Computed values

crystal  method  remark  result
AlP (110)/ZnSiAs2 (110)  r²SCAN+rVV10  not checked against measurements  valence band step from ZnSiAs2 to AlP -0.98 eV; conduction band step from ZnSiAs2 to AlP -0.43 eV
PrN (100)/BiOF (001)  r²SCAN+rVV10 with HSE06 band edges  4f levels left out  valence band step from BiOF to PrN 3.27 eV
AlGaAs2 (112) [zincblende (110)]/CdSnP2 (110), fit 3  HSE06  not checked against measurements  valence band step from CdSnP2 to AlGaAs2 0.02 eV; conduction band step from CdSnP2 to AlGaAs2 0.58 eV
F-43m AlP(100) on Pnma CuSbS2(001)  r²SCAN+rVV10 with HSE06 band edges  -  valence band step from CuSbS2 to AlP -0.23 eV; conduction band step from CuSbS2 to AlP 0.39 eV